Computed values

hydroxylated monoclinic HfO2(-111), with 2.3 terminal OH and 2.3 bridging OH per nm², N atom (bonded to H and 2 Si, and to Hf of the surface; donating an H bond to O) of intact adsorbed SiMe3(NHSiMe3), coverage 0.76 per nm² by HSE06 ΔSCF on r2SCAN+rVV10 geometries (remark: not checked against measurements) -> core-level N 1s binding-energy shift (relative to N bonded to H and 2 Si in gaseous SiMe3(NHSiMe3)) 0.15 eV